DFT results

[DD-RSH-CAM with spin-orbit coupling] ZnGa2GeAsP3 (Cm, no. 8): calculated lowest direct band-to-band transition energy minus band gap in DD-RSH-CAM = 0.08 eV
[DD-RSH-CAM with spin-orbit coupling] CsAg2VSe4 (Ama2, no. 40): calculated lowest direct band-to-band transition energy minus band gap in DD-RSH-CAM = 0.11 eV
[DD-RSH-CAM] CO2 (Cmce, no. 64): calculated lowest direct band-to-band transition energy minus band gap in DD-RSH-CAM = 0.67 eV
[DD-RSH-CAM with spin-orbit coupling] K2Ba3Hf2O5ClF5 (P4/nmm, no. 129): calculated lowest direct band-to-band transition energy minus band gap in DD-RSH-CAM = 0.44 eV
[DD-RSH-CAM] Na2Be5O6 (P-4m2): calculated lowest direct band-to-band transition energy minus band gap in DD-RSH-CAM = 0.00 eV
[DD-RSH-CAM with spin-orbit coupling] BaMg2Sb2 (P-3m1, no. 164): calculated lowest direct band-to-band transition energy minus band gap in DD-RSH-CAM = 0.80 eV
[DD-RSH-CAM with spin-orbit coupling] Ca3WO6 (P21/c, no. 14): calculated lowest direct band-to-band transition energy minus band gap in DD-RSH-CAM = 0.19 eV
[DD-RSH-CAM with spin-orbit coupling] Nb2O5 (Pmmn): calculated lowest direct band-to-band transition energy minus band gap in DD-RSH-CAM = 0.81 eV